Calculated properties

We ran r²SCAN ΔSCF on r²SCAN+rVV10 geometries on an Al atom (in AlHO; bonded to O, and to 3 O of the surface) of the adsorbed product of the step (O)2AlCl* + H2O → (O)2Al(OH)* + HCl (earlier: AlCl3 monomer binds at O-H and loses Cl as HCl, then the grafted group loses Cl as HCl to another O-H) on hydroxylated α-Al2O3(0001) surface with 15.3 bridging OH groups per nm² (coverage 0.73 per nm²) (remark: its lab check passed, but had no case like this; the product may have lower forms) and found that its Al 2p3/2 binding energy shift relative to the substrate peak is -0.05 eV, its ΔBE_initial(Al 2p3/2) vs. substrate peak is -0.62 eV and its final-state (screening) contribution to the Al 2p3/2 binding energy shift from the substrate line is 0.57 eV.